First-principles data

We ran v2-sregTM on Zn substituting for In in TiVInC (P-3m1) (1 in 8) and found that its density of states within about 0.4 eV of the Fermi level is 0.514 states/eV per atom.

We ran r²SCAN on the (0001) face of PtRh2 (P-3m1) (6.6 Å thin film) and found that its work function is 5.13 eV.

When Ru5V4Zr (P4/mmm) is calculated with r²SCAN+D3(BJ), the density of states within about 0.2 eV of the Fermi level is 1.029 states/eV per atom.

We ran PBEsol on the point defect Ti_Y in ZnRu2YLa (Cm) (1-in-6 replacement) and found that its density of states within about 0.4 eV of the Fermi level is 0.785 states/eV per atom.

We ran WC on the (0001) face of Zn4CuAu2 (R-3m) (6.8 Å thin film) (remark: doubtful: it includes the strain energy of another functional's geometry) and found that its surface energy is 0.99 J/m2.

We ran PBEsol on AgLi2AsS4 (I-42m) (remark: doubtful) and found that its lattice constant c is 10.55 Å.

When the (0001) face of AlZn3V3 (P63/m) (6.5 Å thin film) is calculated with r²SCAN, the surface energy is 1.82 J/m2.

When Cd7ZnSeTe7 (Pmm2) is calculated with r²SCAN (remark: doubtful), the extinction coefficient at 589 nm is 0.239 and the extinction coefficient at 193 nm is 2.254.